Calculated properties

CaBaSiS₄ (P2₁/m, no. 11); r²SCAN+rVV10; effective mass of electrons 0.78 m_0